{"compound": "bare cubic TaN(100), distorted", "system": "surface Ta atom (bonded to 5 N, and to F of the adsorbate; 0.5 Å below the adsorbate-free surface's top heavy atom) beside reacted CF (split into C (on N and Ta) and F (on Ta)), coverage 0.65 per nm²", "method": "r²SCAN+rVV10", "remark": "the thin slab distorts; the surface is metastable, as it has a lower form; other products may be lower", "shortest bond length Ta-N [Å]": 2.17, "longest bond length Ta-N [Å]": 2.28, "bond length Ta-F (to the adsorbate) [Å]": 1.91}